Within RPBE ΔSCF on r²SCAN+rVV10 geometries, a surface Mo atom (bonded to 10 Mo, and to Hf of the adsorbate; 0.1 Å below the adsorbate-free surface's top heavy atom) beside intact adsorbed Hf(OiPr)4 on pristine Mo(110) (coverage = 0.65/nm2) (remark: its lab check passed, but had no case like this) is found to have a core-level Mo 3d5/2 binding energy (from the Fermi level, calibrated to one measured line) of 227.43 eV and a core-level Mo 3d5/2 binding-energy shift (relative to the substrate's own line) of -0.47 eV.